First-principles data

| crystal | space group | system | theory | density of states within about 0.4 eV of the Fermi energy [states/eV per atom] |
|---|---|---|---|---|
| Hf4C3N | Pm-3m | neutral N vacancy (V_N), 32-site supercell | DFT-PBEsol | 0.213 |